Task: estimate the r2SCAN with half a core hole result for an O atom (neighbours Ga at 1.89 Å (which has 4 O), Zn at 1.98 Å (4 O), Zn at 2.07 Å (4 O), In at 2.24 Å (5 O); 3.23 Å from the defect) at an O vacancy (charge +2; the missing O was bonded to 1 In, 1 Ga and 1 Zn; nearest metals Zn at 2.0 Å, Ga at 2.3 Å, In at 2.5 Å, Ga at 3.1 Å and Ga at 3.3 Å) in amorphous InGaZnO4 (1 eV broadening, energy scale calibrated to ZnO's measured peak) (remark: such values missed their lab check; a learned potential made the glass).
Answer: photon energy at which the O K-edge absorption cross section first reaches 0.25 Mb 532.46 eV, centroid energy of the O K-edge absorption spectrum between 528 and 548 eV 538.65 eV, energy of the 1st of 3 peaks in the oxygen K-edge X-ray absorption spectrum 535.2 eV, O K-edge photoabsorption peak location (no. 2 of 3) 537.2 eV and position of the 3rd of 3 oxygen K-edge X-ray absorption peaks 542.2 eV